DFT results

[r2SCAN+rVV10] InCl [Cmcm], (0 1 0) slab: VBM depth below vacuum = 4.34 eV
[G₀W₀@r2SCAN, with the vacuum from r2SCAN] PbZrMo2S6 [P63/mcm], (0001) surface: E_vac − E_VBM at the G0W0 level = 4.31 eV, electron affinity χ at the G_0W_0 level = 3.37 eV
[DFT-HSE06] Ce(TeO3)2 [P21/c]: calculated smallest valence-to-conduction band separation at the same k-point = 2.73 eV
[PBE spin-spin tensor] negatively charged NV defect in diamond subjected to a strain ε = (+2%, +2%, −2%): axial ZFS parameter = 2601 MHz, transverse ZFS E = 0.460 MHz
[DFT-r2SCAN] DyNiSi [Pnma]: crystal density = 8.22 g/cc, E_compound − E_competing phases = -22 meV per atom, total DOS at the Fermi energy = 0.57 per eV per atom
[DFT-r2SCAN] Cs2Li3InO4 [P42/nnm]: crystal density = 4.79 g/cc, crystal binding energy relative to isolated atoms = 3.71 eV/atom
[DFT-PBE] NaW4P5 [P63/mmc], (0001) slab: specific surface energy = 0.65 J/m²
[DFT-r2SCAN] Na2PbHg3Cl12 [C2/m]: formation energy per atom = -1.10 eV/atom